DFT results

HfTe2 in P-3m1, atomically thin sheet, number of layers: 5 / r²SCAN / work function: 4.83 eV
ClOTi in Pmmn, atomically thin sheet, number of layers: 2 / r²SCAN (remark: doubtful) / work function: 5.10 eV
CN2Nb2Zr in Immm, (010) face, slab thickness = 6.7 Å / r²SCAN / work function: 2.77 eV
FeMn in P4/mmm, (110) face, slab thickness = 6.9 Å / PBE (remark: doubtful) / work function: 4.72 eV
epsilon-Ti2N in P42/mnm, (100) surface, 5.0 Å film / PBE / work function: 3.34 eV
NbSSe in P63mc, sheet, 2 layers / LDA (remark: doubtful) / work function: 6.10 eV
GaIrLi2 in F-43m, (110) face, slab thickness = 4.2 Å / r²SCAN / work function: 3.46 eV
fct FePt, (101) face, slab thickness = 13.1 Å / PBEsol / work function: 5.15 eV